WTiLi₂O₆ (R3, no. 146) was studied in mBJ, where its hole mass (harmonic mean over directions) equals 2.371 m_e.

Within GLLB-SC, ordered Mg₀.₇₅Cd₀.₁₂₅Zn₀.₁₂₅O (P4/mmm, no. 123) is found to have a hole mass (harmonic mean over directions) of 0.660 m_e.

Within PBEsol, a sheet of SnZnTe2 (-1.5% biaxial strain in its plane) is found to have a hole mass (harmonic mean over directions) of 0.183 m_e, an energy relative to the unstrained cell of 3.916 meV/atom and a mean in-plane stress, positive in tension of -0.999 N/m.

A 2D sheet of ordered Sb₂Se₂.₅S₀.₅ (uniaxial strain εyy = +1.6%, y in-plane and ⊥ shortest lattice vector) was studied in PBEsol, where its hole mass (harmonic mean over directions) equals 0.733 m_e, its energy relative to the unstrained cell equals 0.494 meV/atom and its uniaxial stress, positive in tension equals 0.392 N/m.

potassium orthomolybdate (Fd-3m, no. 227) was studied in r2SCAN, where its hole mass (harmonic mean over directions) equals 3.015 m_e.

Sr₂BaP₂O₈ (R-3m, no. 166) was studied in r2SCAN, where its hole mass (harmonic mean over directions) equals 2.086 m_e.

Within r2SCAN, ordered LiTa₀.₅Nb₀.₅O₃ (C2, no. 5) (remark: doubtful) is found to have a hole mass (harmonic mean over directions) of 1.466 m_e.

Within rSCAN, tausonite (strontium titanium trioxide) (P = 20 GPa) (remark: doubtful) is found to have a hole mass (harmonic mean over directions) of 1.077 m_e.

10H-zinc monosulfide (P6₃mc, no. 186) was studied in PBEsol, where its hole mass (harmonic mean over directions) equals 0.384 m_e. In experiments on ZnS (phase not stated), the hole mass is 0.59 m_e.

Within r2SCAN, CdZn3S2Se2 (R3m) is found to have a hole mass (harmonic mean over directions) of 0.331 m_e.

cubic perovskite lead metastannate was studied in RPBE (remark: doubtful), where its hole mass (harmonic mean over directions) equals 1.476 m_e.

Within LDA, alpha′-digallium trisulfide (Cc, no. 9) is found to have a hole mass (harmonic mean over directions) of 0.519 m_e.

Within PBEsol, AlGa₃In₂N₆ (Cm, no. 8) ((100) in-plane biaxial strain of -0.75%) (remark: doubtful) is found to have a hole mass (harmonic mean over directions) of 0.312 m_e.

SrPbHf2Se6 (Amm2) was studied in PBEsol, where its hole mass (harmonic mean over directions) equals 0.260 m_e.

Within r2SCAN, Ti₂HfBaO₇ (Imma, no. 74) (P = 8 GPa) (remark: doubtful: the result may have an error that comes from the set-up or the analysis) is found to have a hole mass (harmonic mean over directions) of 0.710 m_e.

Pb₂OS (P-4m2, no. 115) was studied in r2SCAN+rVV10, where its hole mass (harmonic mean over directions) equals 0.692 m_e.

Sc3GaO6 (R3) (-3% biaxial strain in the (11-20) plane) was studied in r2SCAN (remark: doubtful), where its hole mass (harmonic mean over directions) equals 1.324 m_e.

ordered PbZr₀.₅Ti₀.₅O₃ (Imm2, no. 44) (under +1.5% shear between [010] and [001]) was studied in PBE, where its hole mass (harmonic mean over directions) equals 0.574 m_e, its energy relative to the unstrained cell equals 0.204 meV/atom and its shear stress equals 0.454 GPa.

Within PBEsol, ordered Mg₀.₅Cd₀.₅S (R-3m, no. 166) ((0001) in-plane biaxial strain of -0.75%) is found to have a hole mass (harmonic mean over directions) of 0.712 m_e.

Within r2SCAN, ordered Ba₃Si₀.₅Ge₀.₅O₅ (I-42m, no. 121) ((110) in-plane biaxial strain of +0.5%) (remark: doubtful) is found to have a hole mass (harmonic mean over directions) of 1.227 m_e.

Ta3NbO10 (Pmm2) (+1% biaxial strain in the (001) plane) was studied in PBE, where its hole mass (harmonic mean over directions) equals 1.871 m_e, its energy relative to the unstrained cell equals 2.559 meV/atom and its mean in-plane stress, positive in tension equals 3.541 GPa.

ordered Mg₀.₅Zn₀.₂₅Cd₀.₂₅O (P-4m2, no. 115) (uniaxial [110] strain of -2%) was studied in RPBE, where its hole mass (harmonic mean over directions) equals 0.717 m_e, its energy relative to the unstrained cell equals 0.881 meV/atom and its uniaxial stress, positive in tension equals -0.988 GPa.

Within AM05, SnHfSi₂O₈ (Pm, no. 6) ((001) in-plane biaxial strain of +2%) is found to have a hole mass (harmonic mean over directions) of 1.687 m_e.

Within PBE+D3(BJ), ordered Ge₁.₅Si₁.₅N₄ (C2, no. 5) (remark: doubtful) is found to have a hole mass (harmonic mean over directions) of 1.374 m_e.